According to r2SCAN+rVV10, the I4_1md NbAs (103)/I4/mmm Bi2O2Te (101) interface (remark: this method failed a lab check: work of separation) has a work of separation of 0.57 J/m2. According to r2SCAN+rVV10, the P4_2/ncm AuI (001)/P4_2/mcm AgTaF6 (001) interface has a work of separation of 0.36 J/m2, a shortest distance across the interface of 2.84 Å and an interface dipole of -1.33 eV. According to r2SCAN+rVV10, Fd-3m Si(100) on Pnma GeS(001) has a work of separation of 1.11 J/m2, a shortest distance across the interface of 2.13 Å and an interface dipole of 0.17 eV. According to r2SCAN+rVV10, the C2/m SrBi2O4 (100)/P6/mmm Li3N (10-10) interface has a work of separation of 0.45 J/m2, a shortest distance across the interface of 2.02 Å and an interface dipole of -0.06 eV. At the r2SCAN+rVV10 level, a film of Sn (100) on Ta-ended TaN (0001) (tungsten carbide type) shows a work of separation of 3.46 J/m2, a work of adhesion (capped at twice the metal surface energy) of 1.19 J/m2, a wetting angle of 0 degrees and an interface distance d_int of 2.40 Å. At the r2SCAN+rVV10 level, P41212 Ti5Si4(001) on P4/mmm TiAl(101) shows a work of separation of 3.18 J/m2, a shortest distance across the interface of 2.45 Å and a contact potential difference Φ(Ti5Si4) − Φ(TiAl) of 0.01 eV. At the r2SCAN+rVV10 level, the F-43m BeSe (110)/Pnma BaCu2Se2 (001) interface shows a work of separation of 0.69 J/m2, a shortest distance across the interface of 2.19 Å and an interface dipole of -0.12 eV. According to r2SCAN+rVV10, the I-42d ZnSnP2 (110)/F-43m ZnS (110) interface has a work of separation of 1.53 J/m2, a minimum film–substrate interatomic distance of 2.30 Å and an interface dipole of -0.06 eV. At the r2SCAN+rVV10 level, the Fm-3m Ir2P (110)/P4_2/mnm SnO2 (110) interface (remark: this method failed a lab check: work of separation) shows a work of separation of 1.44 J/m2. At the r2SCAN+rVV10 level, the I-42d ZnSnAs2 (110)/P6_3/mmc WS2 (0001) interface shows a work of separation of 0.25 J/m2, a shortest distance across the interface of 3.21 Å and an interface dipole of -0.03 eV. At the r2SCAN+rVV10 level, P6/mmm YGa2(0001) on Imm2 Cu2SnTe3(101) shows a work of separation of 2.41 J/m2, a shortest distance across the interface of 2.54 Å and a contact potential difference Φ(YGa2) − Φ(Cu2SnTe3) of -1.11 eV. At the r2SCAN+rVV10 level, the P-3m1 PtSe2 (0001)/P4/mmm MnPt (110) interface shows a work of separation of 1.48 J/m2, a shortest distance across the interface of 2.44 Å and a contact potential difference Φ(PtSe2) − Φ(MnPt) of 0.39 eV. According to r2SCAN+rVV10, the R-3m LiCoO2 (10-14)/P3m1 CuScS2 (11-20) interface has a work of separation of 0.95 J/m2, a shortest distance across the interface of 2.06 Å and an interface dipole of -0.91 eV. At the r2SCAN+rVV10 level, F-43m GaN(111)A on P63/mmc WSe2(0001) shows a work of separation of 0.62 J/m2, a shortest distance across the interface of 2.80 Å and an interface dipole of 0.25 eV. According to r2SCAN+rVV10, the P-3m1 Ag2F (01-11)/Fm-3m HfO2 (111) interface (remark: this method failed a lab check: work of separation) has a work of separation of 1.17 J/m2. According to r2SCAN+rVV10, the Fm-3m Au (111)/P6_3/mmc K3Bi (0001) interface (remark: this method failed a lab check: work of separation) has a work of separation of 0.95 J/m2.